Formula; Symmetry; Theory; Result
monoclinic H2 O14 Pd1 S4; P21/c; r²SCAN+rVV10; "square root of the per-axis mean-square displacement (MSD) of Pd at 0 K 0.040 Å; square root of the per-axis mean-square displacement (MSD) of H at 0 K 0.136 Å; square root of the per-axis mean-square displacement (MSD) of S at 0 K 0.047 Å; square root of the per-axis mean-square displacement (MSD) of O at 0 K 0.067 Å"
orthorhombic potassium silver neptunium sulfide (KAgNpS3); Cmcm; r2SCAN; "square root of the per-axis mean-square displacement (MSD) of K at 0 K 0.073 Å; square root of the per-axis mean-square displacement (MSD) of Ag at 0 K 0.046 Å; square root of the per-axis mean-square displacement (MSD) of Np at 0 K 0.031 Å; square root of the per-axis mean-square displacement (MSD) of S at 0 K 0.053 Å"
rhombohedral Eu2 I1 P1; R-3m; r²SCAN+rVV10; "square root of the per-axis mean-square displacement (MSD) of Eu at 0 K 0.038 Å; square root of the per-axis mean-square displacement (MSD) of P at 0 K 0.053 Å; square root of the per-axis mean-square displacement (MSD) of I at 0 K 0.043 Å"
monoclinic Ag1 C2 O6 Sc1; C2/c; r2SCAN; "square root of the per-axis mean-square displacement (MSD) of Ag at 0 K 0.050 Å; square root of the per-axis mean-square displacement (MSD) of Sc at 0 K 0.043 Å; square root of the per-axis mean-square displacement (MSD) of C at 0 K 0.052 Å; square root of the per-axis mean-square displacement (MSD) of O at 0 K 0.065 Å"
In2WO6; P42/mnm; r2SCAN; "square root of the per-axis mean-square displacement (MSD) of In at 0 K 0.033 Å; square root of the per-axis mean-square displacement (MSD) of W at 0 K 0.027 Å; square root of the per-axis mean-square displacement (MSD) of O at 0 K 0.055 Å"
cubic scandium aluminum oxide (Sc6Al2O); Fm-3m; r2SCAN; "square root of the per-axis mean-square displacement (MSD) of Sc at 0 K 0.049 Å; square root of the per-axis mean-square displacement (MSD) of Al at 0 K 0.054 Å; square root of the per-axis mean-square displacement (MSD) of O at 0 K 0.057 Å"
hexagonal potassium silver gold telluride (K2AgAuTe2); P-6m2; r²SCAN+rVV10; "square root of the per-axis mean-square displacement (MSD) of K at 0 K 0.065 Å; square root of the per-axis mean-square displacement (MSD) of Ag at 0 K 0.049 Å; square root of the per-axis mean-square displacement (MSD) of Au at 0 K 0.042 Å; square root of the per-axis mean-square displacement (MSD) of Te at 0 K 0.043 Å"
trigonal strontium zinc palladium fluoride (SrZnPdF6); P312; r2SCAN; "square root of the per-axis mean-square displacement (MSD) of Sr at 0 K 0.043 Å; square root of the per-axis mean-square displacement (MSD) of Zn at 0 K 0.045 Å; square root of the per-axis mean-square displacement (MSD) of Pd at 0 K 0.039 Å; square root of the per-axis mean-square displacement (MSD) of F at 0 K 0.069 Å"